r²SCAN+rVV10 run on In3LaTe6 (space group P4/ncc, no. 130) finished: formation energy = -0.74 eV per atom
r²SCAN+D4 run on BiAsSe3 (space group P2_1/c, no. 14) finished: formation energy = -0.25 eV per atom
r2SCAN run on Al14Ca13 (space group C2/m, no. 12) finished: formation energy = -0.30 eV per atom
r2SCAN run on Cu3AsTe4 (space group I-42m, no. 121) finished: formation energy = -0.07 eV per atom
r2SCAN run on Ta4Nb12C15 (space group P3m1) finished: formation energy = -0.65 eV per atom
r2SCAN run on Ru2V (space group Immm, no. 71) finished: formation energy = -0.03 eV per atom
r2SCAN run on Hf6PtCd (space group F4132) finished: formation energy = -0.28 eV per atom
r2SCAN run on Al9Ca3NaTe16 (space group P1, no. 1) finished: formation energy = -0.81 eV per atom